Calculated properties

| Compound | Functional | Remark | Ea relative to separately adsorbed reactants [eV] |
|---|---|---|---|
| the reaction CHCHCHCHCH* + O* → CHCHCCHCH* + OH* on Ir(100) | optB88-vdW//rev-vdW-DF2 | the same calculation in rev-vdW-DF2 missed its lab check; a lower path, on which other bonds change too, may exist | 1.53 |